compound	space group	case	functional	remark	result	lab value
SiGe	R-3m, no. 166	(0001) surface plane, d_slab = 12.9 Å, hydrogen termination	r2SCAN	doubtful: it includes the strain energy of another functional's geometry	E_surf with the bulk solid and H2 molecules as reference states 0.285 J m-2	-
HfSnS2Se2	C2/m	sheet, 2 layers	PBE+D3(BJ)	-	work function φ 5.9 eV	-
zinc-blende indium(III) antimonide	-	(1 1 0) surface plane, 9.2 Å slab	PBEsol	-	conduction band minimum below the vacuum level 3.9 eV	electron affinity 4.59 eV (single crystal, (110) face, photoelectric threshold minus gap)
CdGePAs	R3m, no. 160	(11-20) surface plane, 6.1 Å slab	PBE	-	work function φ 5.0 eV	-
Si2CGe	R3m, no. 160	(11-20) surface plane, 6.9 Å slab	PBE	-	mean nearest-neighbor separation 2.015 Å; slab thickness d between the centres of the outermost atoms 6.813 Å; shortest interatomic distance d_min 1.846 Å	-
Sn2S3Se	Cm, no. 8	free-standing 2D crystal, 1L	r2SCAN+D3(BJ)	doubtful	ionization energy 6.7 eV	-
B2NP	P3m1, no. 156	Vac_P (q = 0), 36 atoms per supercell, pure elements as reference	PET-OMat-S (machine-learned potential)	-	formation energy 2.4 eV	-
TiNbRu2	P4/mmm	(110) surface, 6.5 Å film	PBE	doubtful: it includes the strain energy of another functional's geometry	surface formation energy 2.2 J m-2	-
Mg2ZnSi3N6	Cm	-	PET-OMat-S+D3(BJ) (machine-learned potential)	-	cell volume per atom 11 Å^3/atom	-
Al4Ba	I4/mmm, no. 139	Vac_Ba (q = 0), 25-site supercell, μ_Ba at the Ba-rich limit	PBE+D4	doubtful: it includes the strain energy of another functional's geometry	formation energy 3.4 eV	-
Nb2TaC3	I4/mmm, no. 139	(0 0 1) surface plane, 20.0 Å slab	r2SCAN	-	work function φ 3.5 eV	-
CdMgS2	P3m1, no. 156	(11-20) surface plane, 10.2 Å slab	r2SCAN	-	mean nearest-neighbor separation 2.435 Å; slab thickness d between the centres of the outermost atoms 8.596 Å; shortest interatomic distance d_min 2.367 Å	-
FeMn3NbTi	Cmc21, no. 36	-	LDA	-	mean interatomic distance between manganese and its 6 nearest neighbouring atoms 2.343 Å	-
AlGa2As2Sb	Cm, no. 8	(0 1 0) surface plane, 8.4 Å slab	HSE06	-	ionization energy 5.3 eV	-
AlGaAsP	Pm, no. 6	Si_P (site 3 of 4), substituted fraction x = 1/12	PBEsol	-	a 6.462 Å; cell length b 11.79 Å; cell parameter along the c axis 6.789 Å; ⟨d⟩ from the doped site to its 4 NNs 2.387 Å; relative variation of the volume per atom 0.393 %	-
tungsten	-	(001) surface slab, slab thickness of about 14 Å	PBE	-	a 3.183 Å; mean nearest-neighbor separation 2.705 Å; separation of the outermost nuclei along the surface normal 12.40 Å	-